With DD-r2SCANH, we obtain for P substituting for N in Y3NO3 (space group R-3m) (1 in 4) a calculated widest gap near the Fermi level of 3.281 eV and a calculated gap between filled and empty levels of 3.281 eV.

Calculations on neutral V(S) in monoclinic ZrPS (space group C2/m, no. 12) (30-atom simulation cell) with PBEsol yield a density of states within about 0.4 eV of the Fermi level of 0.230 states/eV per atom.

Calculations on the (101) surface of Hf3Ge2 (space group P4/mbm) (8.1 Å film) with HSE06 yield a density of states within about 0.2 eV of the Fermi level of 0.529 states/eV per atom.

With rev-vdW-DF2, we obtain for a slab model of the (001) surface of BaSnBi2 (~9 Å thick, indexed on the ordered crystal's axes) (remark: doubtful) a work function of 3.96 eV.

With LDA, we obtain for the monoclinic La2YIn3Te6(010) surface (space group C2/m, no. 12) (13.3 Å thick) an ionization potential of 3.99 eV.

With vdW-DF2, we obtain for the orthorhombic HfCoSi(010) surface (space group Pnma, no. 62) (7.6 Å thick) a density of states within about 0.2 eV of the Fermi level of 0.775 states/eV per atom.

With HSE06, we obtain for the (001) surface of NiV2O6 (space group C2/c) (8.0 Å film) a mean distance to the nearest neighbour of 1.685 Å, a distance between the film's outermost nuclei of 8.261 Å and a shortest distance between two atoms of 1.557 Å.

With PBEsol, we obtain for the tetragonal V8Au(100) surface (space group I4/mmm, no. 139) (8.9 Å thick) a density of states within about 0.2 eV of the Fermi level of 1.102 states/eV per atom, a spin polarisation near the Fermi level of 3.85 % and a largest spin moment on one atom of 1.145 μB.

With r2SCAN, we obtain for monoclinic Zr6C3O2 (space group C2/m, no. 12) a density of states within about 0.4 eV of the Fermi level of 0.291 states/eV per atom, a shear modulus (Hill average) of 117.2 GPa, a Young's modulus (Hill average) of 292.1 GPa, a Poisson's ratio (Hill average) of 0.246, a longitudinal speed of sound in a polycrystal of 7.183 km/s and a transverse speed of sound in a polycrystal of 4.170 km/s.

With r2SCAN, we obtain for Zn substituting for Mg in MgTi (space group P4/nmm) (1 in 18) a lattice constant a of 2.871 Å, a lattice constant c of 9.324 Å, a mean distance from the doped site to its 12 nearest neighbours of 3.048 Å and a change in volume per atom of -1.265 %.

Calculations on orthorhombic VCl2I (space group Amm2, no. 38) with HSE06+D3(BJ) yield a density of states within about 0.4 eV of the Fermi level of 0.001 states/eV per atom and a largest spin moment on one atom of 1.865 μB.

With HSE06, we obtain for N(O) (next to 1 W) in hexagonal WO3 (space group P6_3/mcm, no. 193) (on 1 of 18 sublattice sites) a calculated widest gap near the Fermi level of 1.358 eV, a calculated gap between filled and empty levels of 1.358 eV, a net spin moment of the cell of 1 μB and a largest spin moment on one atom of 0.545 μB. In the lab, undoped WO3 (P21/c) shows a band gap of 2.6 eV.